Computed values

We ran DFT (PBEsol) on the (111) surface of awaruite (FeNi3) (8.1 Å slab) and found that its specific surface energy is 2.35 J/m2. When the (110) surface of L10 NiFe (3.5 Å slab) is calculated with DFT (PBEsol), the specific surface energy is 2.68 J/m2. When the (100) surface of titanium nickel silicide TiNiSi2 (Pmmn) (7.7 Å slab) is calculated with DFT (PBEsol), the specific surface energy is 1.51 J/m2. When the (010) surface of PbSi2Ge3 (Imm2) (12.2 Å film) is calculated with SevenNet-0 (machine-learned potential), the specific surface energy is 0.72 J/m2. When the (11-20) surface of scandium gallium nitride ScGaN2 (P3m1) (10.1 Å slab) is calculated with LAK (remark: doubtful: it includes the strain energy of another functional's geometry), the specific surface energy is 1.46 J/m2. When the (010) surface of orthorhombic MgGeN2 (Pna21) (10.0 Å film) is calculated with DFT-LDA (remark: doubtful: it includes the strain energy of another functional's geometry), the specific surface energy is 1.96 J/m2. When the (001) surface of rutile (titania) (4.4 Å slab) is calculated with DFT (PBE), the specific surface energy is 1.88 J/m2. As measured, TiO2 (rutile, P42/mnm) has a mean surface energy of 2.2 J/m² (calorimetry). When the (010) surface of TiMo3CN (Imm2) (8.5 Å film) is calculated with DFT (PBE) (remark: doubtful: it includes the strain energy of another functional's geometry), the specific surface energy is 2.02 J/m2. We ran DFT (PBE) on the (010) surface of HfNiGeSi (P21/m) (5.5 Å slab) (remark: doubtful: it includes the strain energy of another functional's geometry) and found that its specific surface energy is 1.61 J/m2. We ran vdW-DF-cx on the (001) surface of low cristobalite (silicon dioxide) (10.6 Å slab) (remark: doubtful: it includes the strain energy of another functional's geometry) and found that its specific surface energy is 2.07 J/m2. In experiments on SiO2 (phase not stated), the mean surface energy is 0.2577 J/m² (powder, filler surface in air, sum of dispersion and polar components, gravimetric wetting measurement). When the (100) surface of TiWGe2Si2 (C2) (6.2 Å slab) is calculated with r2SCAN meta-GGA (remark: doubtful: it includes the strain energy of another functional's geometry), the specific surface energy is 1.69 J/m2. We ran DFT (PBE) on the (110) surface of zinc blende mercuric sulfide (8.3 Å slab) (remark: doubtful: it includes the strain energy of another functional's geometry) and found that its specific surface energy is 0.15 J/m2. We ran rigid-ion Morse (force field) on the (0001) surface of corundum (aluminum oxide) (4.3 Å slab) and found that its specific surface energy is 2.81 J/m2. In experiments on Al2O3 (R-3c), the mean surface energy is 1 J/m² (from equilibrium with liquid nickel, sessile drop). We ran PET-OMat-S+D3(BJ) (machine-learned potential) on the (001) surface of NaCl-type potassium hydride (16.8 Å slab) and found that its specific surface energy is 0.22 J/m2. When the (010) surface of ZrTiN2 (Pmmn) (8.9 Å film) is calculated with MACE-MPA-0 (machine-learned potential), the specific surface energy is 1.30 J/m2. We ran rigid-ion Morse (force field) on the (100) surface of tetragonal zirconium dioxide (12.7 Å slab) (remark: doubtful) and found that its specific surface energy is 2.46 J/m2. When ZrO2 (tetragonal, P42/nmc) is measured, the mean surface energy is 0.9 J/m² (nanostructure, surface enthalpy, nanocrystalline samples, area from XRD crystallite size, oxide melt solution calorimetry).